Simulation summary

Crystal; Symmetry; Functional; Remark; Computed band gap [eV]
AcCrPuO6; P-31c; HSE; -; 1.87
ZnBaSe2; Pnma, orthorhombic; HSE; -; 2.77
GaAg2TlS4; I-4, tetragonal; r²SCAN; -; 0.52
Tl2CaIrO6; P21/c; HSE; -; 0.00
CeLa3Cs3S8; R-3m, rhombohedral; HSE; -; 2.54
Rb2NaTmCl6; Fm-3m; HSE; 4f levels left out; 6.56
CrFr2I4; I4/mmm, tetragonal; r²SCAN+U+rVV10; -; 0.00
GaInTlBr3; P2_1/m, monoclinic; r²SCAN+rVV10; -; 1.19
TbIG (Fe5Tb3O12); -; HSE; 4f levels left out; 3.19
La2Cu4GaSn3; P-4m2; r²SCAN; -; 0.00
RbInAl2Br8; R-3; HSE; -; 4.40
WKCs2F6; R-3m, rhombohedral; HSE; -; 2.65
C30H34; P-1, triclinic; r²SCAN+rVV10; -; 0.92
ordered Rb2Ge0.5Si0.5S3; Cm, monoclinic; HSE; -; 3.53
NaSeH; R3m, rhombohedral; HSE; -; 3.54
FeRbTeO6; P312, trigonal; HSE; -; 2.69
C14H10O8; C2/c, monoclinic; HSE; -; 2.02
SrGa4O7; C2/c; GW (G₀W₀@r²SCAN); -; 5.21
AlMo4Ti; C2/m, monoclinic; r²SCAN; -; 0.00
LiBaScF6; P-31c; HSE; -; 9.45
Zn3OF4; Cc; HSE; -; 3.88
W3Te2Se2S2; P3m1; HSE; -; 0.16
LaCaKH6; P-6, hexagonal; HSE; -; 4.09
Rh6SrSi4; P-6m2, hexagonal; r²SCAN; -; 0.00
quadruple perovskite Mn4Cu3BiO12; -; r²SCAN+U; -; 0.00
ordered LiGe0.5Si0.5VO5; Pm, monoclinic; HSE; -; 3.68
Ac2BrF5; Immm, orthorhombic; r²SCAN; -; 6.04
Hf2N2Se; Immm, orthorhombic; HSE; -; 2.94
Ag2MgGe; P4/mmm, tetragonal; r²SCAN; -; 0.00
BaTe2O6; Cmcm, orthorhombic; GW (G₀W₀@r²SCAN); -; 4.00
Sn3Pt4La2Sb; P-4m2, tetragonal; r²SCAN; -; 0.00
CsIrO3; P63/mmc; r²SCAN; -; 0.00